{"compound": "monoclinic Pb6S3Se2Te", "space_group": "C2/m, #12", "method": "LDA", "calculated energy gap [eV]": 0.3}
{"compound": "La2Ru3Fe", "space_group": "R-3m", "method": "PBEsol", "B_0 [GPa]": 145}
{"compound": "monoclinic BiMg2K3O6", "space_group": "C2/m, #12", "method": "HSE06", "average distance from Mg to its 6 nearest neighbors [Å]": 2.176}
{"compound": "cubic IrNbHfTi", "space_group": "F-43m, #216", "method": "r²SCAN+SOC", "average volume per atom [Å^3/atom]": 17}
{"compound": "trigonal Zn3CdS3Se", "space_group": "P3m1, #156", "method": "LDA", "harmonic average of the effective mass of holes over crystal directions [m₀]": 0.311}
{"compound": "tetragonal ZnBeS2", "space_group": "P-4m2, #115", "system": "pressure: 1.5 GPa", "method": "PBEsol", "remark": "without LO-TO splitting", "maximum zone-center phonon frequency (no LO-TO splitting) [1/cm]": 579}
{"compound": "cubic ZnSc3O", "space_group": "Pm-3m, #221", "method": "PBEsol", "mean density of states in a window of roughly ±0.2 eV centred on E_F [states/eV per atom]": 0.413, "G_VRH [GPa]": 82.10, "Hill-averaged Young's modulus [GPa]": 197.3, "C11 [GPa]": 225.7, "C12 [GPa]": 52.61, "C44 [GPa]": 79.25}
{"compound": "rhombohedral ordered MgSe0.5Te0.5", "space_group": "R-3m, #166", "system": "+1% [1-100] uniaxial strain, lateral dimensions fixed", "method": "r2SCAN", "remark": "without LO-TO splitting", "maximum zone-center phonon frequency (no LO-TO splitting) [1/cm]": 304}
{"compound": "smithsonite (zinc carbonate)", "system": "under biaxial strain of -1% in the (11-20) plane", "method": "HSE06", "calculated energy gap [eV]": 5.8}
{"compound": "triclinic TeOF2", "space_group": "P1, #1", "method": "rVV10", "mass per unit volume [g/cm3]": 4.782, "mean nearest-neighbor separation [Å]": 1.913, "a [Å]": 3.622, "unit cell dimension b [Å]": 4.551, "c lattice constant [Å]": 4.745, "average Te-site bond length (3 nearest neighbors) [Å]": 1.936}
{"compound": "orthorhombic Ba2Br5", "space_group": "Ibam, #72", "system": "under biaxial strain of -1.5% in the (001) plane", "method": "HSE12s", "calculated energy gap [eV]": 0.0}
{"compound": "orthorhombic K4IBrCl2F4", "space_group": "Amm2, #38", "method": "LDA", "E_form [eV per atom]": -2.4}